- Sn-doped orthorhombic Pbcn HfO₂ with 12.5% of cation sites doped, zero pressure, one Hf₂₈Sn₄O₆₄ SQS: r²SCAN+rVV10 volume per cation 36.29 Å³
- wurtzite ZnO with hafnium substituted on 2.08% of cation sites and a compensating cation-vacancy concentration of 2.08% of cation sites, zero pressure, one Zn₄₆HfO₄₈ SQS: r²SCAN+rVV10 volume per cation 23.53 Å³, axial ratio c/a 1.599, average internal cell parameter u, in units of c 0.3872
- wurtzite Ga0.75Sc0.25N with Al on 25% of the cation sites, stress-free, one quasi-random Ga24Sc12Al12N48 cell: r²SCAN+rVV10 volume per cation 23.48 Å³, axial ratio c/a 1.577, average internal cell parameter u, in units of c 0.3860
- co-substituted layered hexagonal AlN (no buckling allowed) with Be at a cation fraction of 4.17% and O at an anion fraction of 4.17%, zero pressure, one Al₄₆Be₂N₄₆O₂ SQS: r²SCAN+rVV10 volume per cation 19.22 Å³, axial ratio c/a 1.256